DFT results

CuZrSn in P63mc by WC (remark: doubtful: it includes the strain energy of another functional's geometry) => formation energy -0.45 eV per atom
RhCuAl₂ in No. 186 by TM => formation energy -0.49 eV per atom
MgBiAsO₄ in No. 8 by PBEsol => formation energy -1.60 eV per atom
InPbI₂Br in No. 8 by PBEsol => formation energy -0.76 eV per atom
Zn2SiGePAs3 in P1 by MACE-MPA-0+D3(BJ) (machine-learned potential) => formation energy -0.17 eV per atom
BeCuP in No. 186 by HSE06 (remark: doubtful: it includes the strain energy of another functional's geometry) => formation energy -0.21 eV per atom
CrPt₂Pd in No. 123 by r2SCAN+rVV10 => formation energy -0.27 eV per atom
CaVO2 in R-3m by LDA (remark: not the ground state; doubtful) => formation energy -2.57 eV per atom
Tl4BiSb3 in I4/mmm by HSE06+D3(BJ) => formation energy 0.05 eV per atom
NaLi₂N₉ in No. 12 by LDA (remark: doubtful: it includes the strain energy of another functional's geometry) => formation energy -0.40 eV per atom
CuNiCo₄ in No. 216 by r2SCAN+rVV10 => formation energy 0.24 eV per atom
KCaBN₂ in No. 119 by HSE06 => formation energy -0.74 eV per atom
ScOI (scandium oxyiodide) in No. 12 by HSE06+D3(BJ) => formation energy -2.97 eV per atom
Al2TeS2 in Cc by r2SCAN+D3(BJ) (remark: doubtful: it includes the strain energy of another functional's geometry) => formation energy -1.00 eV per atom
Zr₃Zn in No. 139 by vdW-DF-C09 => formation energy -0.18 eV per atom
Ta₃Ti₃CN₂ in No. 156 by r2SCAN+SOC => formation energy -1.09 eV per atom